Calculated properties

At the r²SCAN level, a Zn atom (neighbours O at 1.93, 1.97 and 2.04 Å; nearest metal Zn at 2.75 Å; 2.04 Å from the defect) at an O vacancy holding one H (charge 0; as H on metal; the missing O was bonded to 4 Zn; nearest metals Zn at 2.0 Å, Zn at 2.0 Å, Zn at 2.1 Å, Zn at 2.3 Å and Zn at 3.5 Å) in a-GaZnO (Ga:Zn = 1:5) (remark: not checked against measurements; a learned potential made the glass; it may ionize in a larger cell; the isotropic part lacks core polarization; this form is never the stable one in HSE06) shows an isotropic ⁶⁷Zn hyperfine coupling constant of 296 MHz, a smallest-magnitude ⁶⁷Zn A-tensor principal component of 284 MHz, a ⁶⁷Zn hyperfine coupling A$_{yy}$ (intermediate-magnitude principal value) of 288 MHz and a largest-magnitude principal value of the ⁶⁷Zn hyperfine tensor of 316 MHz.